Calculated properties

NbTaLi2O6 (space group R3, No. 146)
functional: r²SCAN
calculated band gap: 3.85 eV